Calculated properties

CaOsO4 (I41/a)
functional: HSE
remark: doubtful: two programs disagree under PBEsol
mean distance from the Os site to its 4 nearest neighbours: 1.786 Å